DFT results

[DFT (LDA)] GeIn2S2Te2 (space group Imm2): calculated energy gap = 0.0 eV
[DFT (r2SCAN)] cubic AcH2 (space group Fm-3m, #225), -2.25% uniaxial strain along [111], other dimensions held: density of states within about 0.2 eV of the Fermi energy = 0.285 states/eV per atom, mean carrier speed at the Fermi energy = 6.010 10⁵ m/s, strain energy Es = 3.429 meV/atom, longitudinal stress in uniaxial tension (+) or compression (−) = -2.851 GPa
[PET-OMat-S (machine-learned potential)] orthorhombic CoB (space group Cmcm, #63) (remark: without LO-TO splitting): ω_max(Γ) = 679 cm⁻¹
[DFT (r2SCAN)] LiNbO3-type InFeO3, +2% biaxial strain in the (11-20) plane (remark: not the ground state): largest atomic spin magnetic moment = 4.134 Bohr magnetons, strain energy Es = 6.676 meV/atom, mean in-plane stress (negative in compression) = 4.777 GPa